According to PET-MAD-S 1.6 (machine-learned potential), BaSr2Mg2In2 (R-3m) (remark: without LO-TO splitting) has a highest optical phonon frequency at Γ of 203 cm-1. According to MACE-MPA-0 (machine-learned potential), Ti2PdNi2 (P4/mbm) (remark: without LO-TO splitting) has a highest optical phonon frequency at Γ of 263 cm-1. At the PET-OMAD-S (machine-learned potential) level, Sc2InSe (P63/mmc) (remark: without LO-TO splitting) shows a highest optical phonon frequency at Γ of 278 cm-1. At the PBEsol level, Cs2NbSeCl5 (I4mm) (remark: without LO-TO splitting) shows a highest optical phonon frequency at Γ of 336 cm-1. At the PBEsol level, VFe2Pt2 (C2/m) (remark: doubtful; without LO-TO splitting) shows a highest optical phonon frequency at Γ of 251 cm-1. At the r2SCAN level, Au4In3Sb3 (P3m1) (remark: without LO-TO splitting) shows a highest optical phonon frequency at Γ of 134 cm-1. According to PBEsol, SrCuP (P-6m2) (remark: without LO-TO splitting) has a highest optical phonon frequency at Γ of 279 cm-1. At the PBEsol level, MgRuRhSi (F-43m) (remark: without LO-TO splitting) shows a highest optical phonon frequency at Γ of 367 cm-1. At the PET-OMAD-S (machine-learned potential) level, ZrAuIn (P63mc) (remark: without LO-TO splitting) shows a highest optical phonon frequency at Γ of 188 cm-1. According to SevenNet-0 (machine-learned potential), Ba6NO3F2 (C2/m) (remark: without LO-TO splitting) has a highest optical phonon frequency at Γ of 288 cm-1. According to PET-OMAD-S (machine-learned potential), CaIrGaAl (C2/m) (remark: without LO-TO splitting) has a highest optical phonon frequency at Γ of 323 cm-1. According to PET-OMat-S (machine-learned potential), Mg3AuZn2 (P4/mmm) (remark: without LO-TO splitting) has a highest optical phonon frequency at Γ of 254 cm-1. According to SevenNet-l3i5 (machine-learned potential), In5NP2As2 (Cm) (remark: without LO-TO splitting) has a highest optical phonon frequency at Γ of 400 cm-1. According to PBEsol, BaMgCu (P4/nmm) (remark: without LO-TO splitting) has a highest optical phonon frequency at Γ of 261 cm-1. At the r2SCAN level, Zr3Mn2Au (P4/mmm) (remark: without LO-TO splitting) shows a highest optical phonon frequency at Γ of 253 cm-1. According to PET-MAD-S 1.6 (machine-learned potential), MgCd4SeTe4 (Cm) (remark: without LO-TO splitting) has a highest optical phonon frequency at Γ of 266 cm-1. At the PBEsol level, La5As4Bi (R-3m) (remark: without LO-TO splitting) shows a highest optical phonon frequency at Γ of 178 cm-1. At the PBEsol level, TaIr2 (Cmmm) (remark: without LO-TO splitting) shows a highest optical phonon frequency at Γ of 201 cm-1. According to PET-OMat-S (machine-learned potential), Mg4ScSe5 (I4/mmm) (remark: without LO-TO splitting) has a highest optical phonon frequency at Γ of 231 cm-1. At the PET-MAD-S 1.6 (machine-learned potential) level, In2Cu2Sn (C2/c) (remark: without LO-TO splitting) shows a highest optical phonon frequency at Γ of 217 cm-1. At the PET-MAD-S 1.6 (machine-learned potential) level, Mg6InGa5 (C2/m) (remark: without LO-TO splitting) shows a highest optical phonon frequency at Γ of 254 cm-1. According to PET-OMat-S (machine-learned potential), Hg2Zn3S5 (Imm2) (remark: without LO-TO splitting) has a highest optical phonon frequency at Γ of 306 cm-1. At the PET-OMat-S (machine-learned potential) level, Sc2RuCo (P4/mmm) (remark: without LO-TO splitting) shows a highest optical phonon frequency at Γ of 299 cm-1. According to MACE-MPA-0 (machine-learned potential), Mg2LaZn2Sn2 (R-3m) (remark: without LO-TO splitting) has a highest optical phonon frequency at Γ of 233 cm-1. At the EAM (force field) level, Co2Pd2Ni3 (Imm2) (remark: without LO-TO splitting) shows a highest optical phonon frequency at Γ of 273 cm-1. According to PBEsol, BaMgPdAl (R3m) (remark: without LO-TO splitting) has a highest optical phonon frequency at Γ of 302 cm-1. According to PET-OMAD-S (machine-learned potential), Zr2CuZn6 (P-3m1) (remark: without LO-TO splitting) has a highest optical phonon frequency at Γ of 275 cm-1. According to PBEsol, Hf5C4N (I4/m) (remark: without LO-TO splitting) has a highest optical phonon frequency at Γ of 637 cm-1. According to r2SCAN, Co5Al (P-62m) (remark: doubtful; without LO-TO splitting) has a highest optical phonon frequency at Γ of 373 cm-1. At the MACE-MPA-0 (machine-learned potential) level, CoCu2Al2 (I4mm) (remark: without LO-TO splitting) shows a highest optical phonon frequency at Γ of 290 cm-1. At the PBEsol level, Cr2Fe5 (I4/mmm) (remark: without LO-TO splitting) shows a highest optical phonon frequency at Γ of 310 cm-1. According to PET-MAD-S 1.6 (machine-learned potential), Zr3Rh2AuAl3 (P-62m) (remark: without LO-TO splitting) has a highest optical phonon frequency at Γ of 328 cm-1.